Simulation summary

Li12Te5I2 (space group R-3m)
functional: r2SCAN+rVV10
formation energy: -1.2 eV/atom

GdCu (space group Pm-3m), (100) surface
functional: PET-MAD, on a structure that it relaxed and DFT didn't
adsorption energy of H by a learned potential, which relaxed the structure: -0.78 eV
adsorption energy of N by a learned potential, which relaxed the structure: -1.71 eV
adsorption energy of H less that of N by a learned potential, which relaxed the structure: 0.93 eV

LaCuPb (space group P63mc)
functional: DFT-r2SCAN
volume: 25 Å³/atom

KBr2F (space group P-6m2)
functional: DFT-r2SCAN
hole self-trapping energy: 0.89 eV
depth of the self-trapped hole's level: 2.15 eV

(112)-oriented AgBiCr2O8 surface (space group I-4)
functional: band alignment in G0W0 (on r2SCAN's bands)
ionisation energy by G0W0: 7.65 eV
electron affinity by G0W0: 5.23 eV

Li2CdPb (space group F-43m)
functional: DFT-r2SCAN
formation energy: -0.3 eV/atom

Ge grown at 700 °C and doped with Ga to 10^19.7 cm⁻³
functional: VASP (PBEsol with hybrid band edges)
log10 of the holes per cm³: 19.70
acceptor level: 0.00817 eV

SrBe2N2 (space group I4/mcm)
functional: DFT-r2SCAN
density: 3.75 g/cm³
energy above competing phases: -122 meV/atom
cohesive energy: 5.02 eV/atom

(010)-oriented Pb3LaO4I surface (space group Cmcm)
functional: r2SCAN+rVV10
semilocal ionisation energy: 4.54 eV
semilocal electron affinity: 1.93 eV

MgGeBr4 (space group R-3m)
functional: rev-vdW-DF2
calculated band gap: 2.4 eV

Ba2CdB6O12 (space group R-3)
functional: r2SCAN+rVV10
net magnetic moment: 0.0 μB/atom

HfO2: monoclinic HfO2 with 1 Ag, 1 C, 1 O and 1 H added, in charge state +2, structure 6d0364
functional: DFT-r2SCAN
energy from the start: 0.52 eV

(100)-oriented Re2RuOs2 surface (space group Ama2)
functional: PET-MAD, on structures that it relaxed and DFT didn't
remark: on (100), nearest to Re
barrier to splitting gaseous N2 by a learned potential, which relaxed the structures: 0.55 eV
barrier to splitting adsorbed N2 by a learned potential, which relaxed the structures: 1.04 eV
transition-state energy for splitting N2 by a learned potential, which relaxed the structures: 0.55 eV

DyRh4B4 (space group P42/nmc)
functional: DFT-r2SCAN
formation energy: -0.6 eV/atom

Hf2CuSi6 (space group Cmmm)
functional: DFT-r2SCAN
formation energy: -0.3 eV/atom

Tl2AgSeBr (space group Pnma)
functional: HSE06+D3
formation energy: -0.4 eV/atom

H2N–Si–Si–CH3 surface dimer
functional: VASP (PBE, half hole)
N 1s shift: 0.08 eV
Si 2p shift of the left atom: 0.69 eV
Si 2p shift of the right atom: 0.35 eV

Sm6Cu16Al7 (space group R3m)
functional: DFT-r2SCAN
remark: 4f moments left out
net magnetic moment: 0.0 μB/atom

zirconium ruthenium phosphide (space group Pnma)
functional: DFT-r2SCAN
formation energy: -1.2 eV/atom

charge-neutral VV centre with a single back-site tin in 3C-SiC under an applied strain of (−2, −0.5, −1.25)%
functional: VASP (PBE)
zero-field splitting D: 1673 MHz
rhombic splitting E: 26.8 MHz

K3GaO3 (space group C2/m)
functional: DFT-r2SCAN
net magnetic moment: 0.0 μB/atom

ordered Ir2In1.5Ga0.5B (space group C2)
functional: DFT-r2SCAN
energy above competing phases: 39 meV/atom
states at Fermi level: 0.31 per eV per atom

Ba2LaRh3Si3 (space group Pmmn)
functional: r2SCAN+rVV10
net magnetic moment: 0.0 μB/atom

wurtzite aluminum arsenide
functional: DFT-HSE06
calculated band gap: 2.4 eV
experimental value: AlAs (zincblende, F-43m): band gap = 2.13 eV (300 K, indirect)